Q: What does TASK give for a cubic ZrAu<sub>2</sub>Ga(110) slab (space group Fm-3m, No. 225) (7.0 Å thin film)?
A: The calculated band gap is 0.00 eV.

Task: estimate the r2SCAN+SOC result for a monoclinic YPt<sub>2</sub>In(010) slab (space group P2<sub>1</sub>/m, No. 11) (8.7 Å thin film).
Answer: calculated band gap 0.00 eV

Task: estimate the PBE0 result for tetragonal Cs<sub>5</sub>AuO<sub>2</sub>Te (space group P4/mmm, No. 123).
Answer: calculated band gap 2.91 eV

Q: What does WC give for the (110) surface of SrHN (space group I4mm) (10.6 Å film)?
A: The calculated band gap is 1.15 eV.

Task: estimate the hybrid DFT (HSE06) result for MnFe2Co3 (space group Cmmm).
Answer: calculated band gap 0.00 eV

Q: What does hybrid DFT (HSE06) give for monoclinic Ca<sub>4</sub>La<sub>3</sub>YIr<sub>4</sub>Zn<sub>4</sub> (space group C2, No. 5)?
A: The calculated band gap is 0.00 eV.

Task: estimate the DD-r2SCANH result for triclinic ZnHg<sub>2</sub>S<sub>3</sub> (space group P1, No. 1).
Answer: calculated band gap 1.97 eV

Q: What does BEEF-vdW give for BaMgAl2 (space group C2/m)?
A: The calculated band gap is 0.00 eV.